First-principles data

ordered AlSb0.75As0.25 (P-43m, #215), point defect Cl_Sb, chemically ordered alloy | DD-RSH-CAM | highest stable charge state: 2 e | lowest stable net charge: 0.00 e
reaction Cu(Me-amd)* → Cu(CH3NC(CH3)NCH2)* + H* on Al-terminated θ-CuAl2(001) precovered with 16.4 H per nm², 1.46 nm² cell, Me-amd: N,N'-dimethylacetamidinate | harmonic transition-state theory on rev-vdW-DF2 (remark: this method missed its lab check on clean surfaces' barriers; the surface itself rearranges; the layer rearranges into a higher form than its reference, and a lower one may exist; an adsorbed state may be short-lived; it may split as it lands; the barrier may be too high, as the path starts above the reactants' lowest state; the search may have missed a lower arrangement of the layer; may include a further rebuilding of the surface; may be too fast, as any rise to the separated fragments isn't counted) | log10 kf(200 °C) in s⁻¹: -0.9 | log10 kf(300 °C) in s⁻¹: 1.4 | log10 kf(400 °C) in s⁻¹: 3.0
clean RuAl(110) surface, ordered monolayer of the carboxylic acid C13H26O2 (R-COOH → RCOO* + ½ H2, R = dodecyl), grafting density 3.19 molecules/nm², 2 per simulation cell | optB88-vdW on rev-vdW-DF2 geometries (remark: not checked against measurements; r2SCAN+rVV10's magnetism here may be an artefact) | SAM formation energy per molecule vs the unfunctionalized surface and gas-phase precursor (negative if exothermic): -2.67 eV
gaseous CF3OCHF2, name: difluoromethyl trifluoromethyl ether | G0W0@ωB97X-D3(BJ)//ωB97X-D3(BJ) | binding energy of occupied level 1, counted from the highest, with levels of like energy grouped: 14.0 eV | binding energy of occupied level 2, counted from the highest, with levels of like energy grouped: 14.7 eV | binding energy of occupied level 3, counted from the highest, with levels of like energy grouped: 15.9 eV | binding energy of occupied level 4, counted from the highest, with levels of like energy grouped: 16.3 eV | binding energy of occupied level 5, counted from the highest, with levels of like energy grouped: 16.9 eV | binding energy of occupied level 6, counted from the highest, with levels of like energy grouped: 17.9 eV